Simulation summary

Within vdW-DF2, NMe3 adsorbed on bare Ir(111) (coverage 0.98 per nm², intact) is found to have a shortest bond from adsorbate N to surface Ir of 2.44 Å.